* In2GaP2Sb (Imm2): DFT (LDA) (remark: doubtful: the gap is so narrow that the bands may be inverted) effective mass of electrons 0.03 m₀
* BiSb5Te9, two-dimensional crystal, uniaxial ε = +2% along the shortest lattice translation: DFT-PBE effective mass of electrons 0.10 m₀